one Cs atom on free-standing monolayer 1H-WS2 with a vacancy of one W and all its six S neighbours was studied in RPBE on r2SCAN+rVV10 geometries (remark: not checked against measurements; the empty opening is metastable; leaving the opening costs more), where its barrier to pass through the sheet from where it lands equals 2.07 eV. one Nb atom on a free-standing pristine HfSe<sub>2</sub> monolayer with the octahedral 1T structure was studied in r2SCAN+rVV10 (remark: not checked against measurements; may not be converged), where its barrier to pass through the sheet from where it lands equals 2.21 eV. a single Ta adatom on free-standing pristine monolayer h-BN under 2% biaxial tensile strain was studied in HSE06+rVV10 on r2SCAN+rVV10 geometries (remark: not checked against measurements; assumes that the spin changes freely), where its barrier to pass through the sheet from where it lands equals 3.80 eV. single Nb atom on freestanding 1H-MoSe<sub>2</sub> monolayer with one Se vacancy in the top Se layer was studied in RPBE on r2SCAN+rVV10 geometries (remark: not checked against measurements; from below, a trap on the path costs more to leave; the highest hop lies on one face, not in the crossing; assumes that the spin changes freely), where its barrier to pass through the sheet from where it lands (from above) equals 3.64 eV and its barrier to pass through the sheet from where it lands (from below) equals 0.61 eV. 1T-PtS<sub>2</sub> monolayer, free-standing, with adjacent upper-face and lower-face S vacancies at minimum separation and one Sr atom was studied in r2SCAN+rVV10 (remark: not checked against measurements; the empty opening is metastable), where its barrier to pass through the sheet from where it lands equals 2.51 eV. lone Sr atom on a free-standing 1H-MoS<sub>2</sub> sheet, one layer thick, with Nb substituting for one Mo was studied in rev-vdW-DF2 on r2SCAN+rVV10 geometries (remark: not checked against measurements), where its barrier to pass through the sheet from where it lands equals 9.21 eV. Within RPBE-D3(0) on r2SCAN+rVV10 geometries, one F atom on free-standing monolayer 1H-MoS<sub>2</sub> lacking two S atoms, one from each face and as near each other as possible (remark: r2SCAN+rVV10 missed the one such barrier measured; bonds of the sheet break open; only between two bound sites, not for getting free; leaving the opening costs more; partly strain, at r2SCAN+rVV10's lattice constant) is found to have a barrier to pass through the sheet from where it lands of 2.33 eV. a single Cr atom on free-standing 1L 1H-MoS<sub>2</sub> with one S vacancy in the upper face at ε = +6% (biaxial tension) was studied in rev-vdW-DF2 on r2SCAN+rVV10 geometries (remark: not checked against measurements; from below, a trap on the path costs more to leave), where its barrier to pass through the sheet from where it lands (from above) equals 0.67 eV. Within r2SCAN+rVV10, Sr single atom + V_Se(top) in free-standing InSe monolayer (remark: not checked against measurements; a trap on the path costs more to leave; leaving the opening costs more) is found to have a barrier to pass through the sheet from where it lands (from above) of 1.13 eV and a barrier to pass through the sheet from where it lands (from below) of 1.34 eV. Within r2SCAN+rVV10, Re single atom + V_Te(top) + V_Te(bottom), same column, in free-standing 1H-MoTe<sub>2</sub> monolayer (remark: not checked against measurements; the path didn't fully converge; may not be converged; leaving the opening costs more) is found to have a barrier to pass through the sheet from where it lands of 0.46 eV. single Y atom on freestanding 1H-MoTe<sub>2</sub> monolayer with one Te vacancy in the top Te layer was studied in RPBE on r2SCAN+rVV10 geometries (remark: not checked against measurements; from below, a trap on the path costs more to leave; the highest hop lies on one face, not in the crossing), where its barrier to pass through the sheet from where it lands (from above) equals 3.41 eV and its barrier to pass through the sheet from where it lands (from below) equals 0.11 eV.